Si: the Si(001) surface with 1 Ge and 2 Si added, structure fad37c was studied in PBEsol, where its energy from the start equals 0.51 eV.
Al2O3: α-Al2O3 with 3 H added, in charge state +1, structure 6cdb95 was studied in DFT-r2SCAN, where its energy from the start equals -1.05 eV.
HfO2: monoclinic HfO2 with 1 Ag, 1 F and 1 H added, in charge state +2, structure 152422 was studied in PBEsol, where its energy from the start equals 0.36 eV.
Ge: germanium with 2 O and 1 Si added, structure e9f225 was studied in PBEsol, where its energy from the start equals 0.07 eV.
In2O3: In2O3 with 1 Al, 1 N and 2 H added, and 1 In removed, in charge state −1, structure 3f11c4 was studied in PBEsol, where its energy from the start equals -2.89 eV.
SiO2: α-quartz with 1 B and 2 N added, and 1 O and 1 Si removed, structure a9fe6a was studied in PBEsol, where its energy from the start equals -1.74 eV.
SiC: 4H-SiC with 3 C and 1 O added, and 2 Si removed, structure 9e8d1e was studied in DFT-r2SCAN, where its energy from the start equals -7.48 eV.
Within DFT-r2SCAN, MgO: MgO with 2 B and 1 H added, and 2 Mg removed, in charge state +1, structure f6eee2 is found to have an energy from the start of -0.36 eV.
C: diamond with 3 C removed, in charge state −1, structure 61c89c was studied in DFT-r2SCAN, where its energy from the start equals -1.50 eV.
AlN: AlN with 2 C and 1 H added, structure e828e7 was studied in DFT-r2SCAN, where its energy from the start equals -4.99 eV.
Ru: the Ru(0001) surface with 1 C, 1 Ru and 3 H added, structure f44955 was studied in PBEsol, where its energy from the start equals -0.33 eV.